Computed values

compound & space group & system & functional & remark & result \\
\hline
Sr2MgPoO6 & C2/m & - & r2SCAN+D3(BJ)-ATM & - & calculated largest E$_g$ near the Fermi energy 3.186 eV; calculated energy separation between the highest filled and lowest empty states 1.767 eV \\
Al2Se2S & P1 & - & PET-MAD-S 1.6 (machine-learned potential) & - & incompressibility 34 GPa \\
zinc-blende ZnTe & - & Sn incorporated on the Zn sublattice (Sn$_{\mathrm{Zn}}$), substituted fraction x = 1/16 & DFT (LDA) & doubtful: it includes the strain energy of another functional's geometry & energy of substitution 1.82 eV \\
tetragonal La$_3$ScZn$_4$ intermetallic & P4/mmm, tetragonal & neutral Zn on the La site (Zn$_{\mathrm{La}}$) (12-fold site), pure-element reservoirs, 32-atom supercell & DFT-HSE06 & doubtful: it includes the strain energy of another functional's geometry & defect formation enthalpy ΔH$_f$ 0.26 eV \\
tetragonal Cs$_2$NiCl$_5$ (cesium nickel chloride) & I4mm, tetragonal & - & DFT-PBEsol & - & electron effective mass 1.84 m₀ \\
BaCoGa6 & P4/mmm & - & r2SCAN+rVV10 & - & average DOS within approximately ±0.4 eV of the Fermi level 0.486 states/eV per atom \\
TaSnSe2 & P-6m2 & Sb substituting for Sn, 1 in 9 & PET-OMAD-S (machine-learned potential) & - & energy of substitution 0.30 eV \\
monoclinic ZrGeO$_4$ (zirconium germanate) & C2/c, monoclinic & Cu incorporated on the Zr sublattice (Cu$_{\mathrm{Zr}}$), substituted fraction x = 1/4 & DD-r2SCANH & doubtful: the step to a band edge, which was taken from another method's bands, may not hold here & calculated energy separation between the highest filled and lowest empty states 0.000 eV \\
tetragonal RhIrLa$_2$B$_2$N$_2$(001) slab & P$\bar{4}$m2, tetragonal & 22.5 Å slab & rev-vdW-DF2 & doubtful: it includes the strain energy of another functional's geometry & surface formation energy 1.20 J/m^2 \\
trigonal ZrHf$_3$S$_5$Se$_3$ & P3m1, trigonal & - & r2SCAN+D3(BJ) & - & cell parameter a 3.682 Å; lattice constant c 23.96 Å \\
24R-silicon carbide & - & Pd incorporated on the Si sublattice (Pd$_{\mathrm{Si}}$) (site 6 of 8), 3.12% Pd doping & DFT-r2SCAN & - & cell parameter a 3.086 Å; lattice constant c 60.69 Å; avg. dopant–NN distance (4 neighbors) 2.069 Å; volume change per atom 0.913 % \\
Pt2AuZn7 & P3m1 & (11-20) surface, 4.3 Å film & DFT-PBEsol & - & surface formation energy 0.96 J/m^2 \\
L12 Pt$_3$Cr & - & Cu incorporated on the Cr sublattice (Cu$_{\mathrm{Cr}}$), substituted fraction x = 1/8 & DFT-r2SCAN & doubtful & net spin magnetic moment per cell 20.49 Bohr magnetons \\
V5Al4 & I4/mmm & - & PET-OMat-S (machine-learned potential) & without LO-TO splitting & highest optical phonon frequency at Γ 342 cm⁻¹ \\
tetragonal Y$_5$PdAl$_4$ intermetallic & P4/mmm, tetragonal & - & DFT-PBEsol & - & enthalpy of formation -0.52 eV atom⁻¹ \\
orthorhombic TiSiC$_2$ & Pmc2$_1$, orthorhombic & - & WC & - & orientationally averaged effective hole mass (harmonic average) 0.564 m₀ \\